First-principles data

Crystal & Symmetry & Functional & Formation energy [eV/atom] \\
\hline
Na2AuAs & #63 & r²SCAN & -0.6 \\
BaSrCaP2 & #36 & r2SCAN+rVV10 & -1.3 \\
NaLu2F7 & #166 & r²SCAN & -4.1 \\
Pd3P & #82 & r²SCAN & -0.5 \\
Ga4Te3S & #186 & r2SCAN+rVV10 & -0.4 \\
CoSn2 & #140 & r²SCAN & 0.1 \\
Zn8Te7Se & #111 & r2SCAN+rVV10 & -0.6 \\
Sr3Zn2P4 & C2/m & r2SCAN+rVV10 & -1.0 \\